First-principles data

1. AlTi (P-6m2, hexagonal), at 12 GPa: AM05 density of states within about 0.2 eV of the Fermi energy 1.133 states/eV per atom, average band velocity magnitude at EF 3.182 10⁵ m/s
2. TaSrP2Br (Ima2, orthorhombic): LAK density of states within about 0.2 eV of the Fermi energy 0.208 states/eV per atom
3. ZnMg2O3 (P-3m1, trigonal), -1.5% uniaxial strain along [0001]: PBE calculated energy band gap 2.99 eV
4. zinc-blende HfC: PBEsol atomic volume 15.6 A^3/atom